First-principles data

compound, case, functional, remark, "300 °C reverse rate constant per site at unit coverages, log10(k/s⁻¹)"
O2(ads) → 2 O(ads) on the Rh(211) surface with a preadsorbed MeCp coverage of 1.7 nm⁻², surface cell area 1.78 nm², harmonic transition-state theory on optB88-vdW//rev-vdW-DF2, "the same calculation in rev-vdW-DF2 missed its lab check on clean surfaces' barriers; the layer has a lower arrangement that the search missed; counts from the reactant's rearranged layer; the top may be too high, as its layer is in a higher form than the reactant's", -8.1
the reaction RuCl2(CO)3* + H* → RuCl(CO)3* + HCl* on Ru(0001), -, harmonic transition-state theory on RPBE//rev-vdW-DF2, "a ligand is bound by another atom than usual; the path's real top is probably higher; only an estimate, as no saddle converged", 9.6
the reaction Ir(C2H4)(Cp)* → Ir(C2H4)* + (Cp)* on Ir(100), -, harmonic transition-state theory on RPBE//rev-vdW-DF2, -, -0.8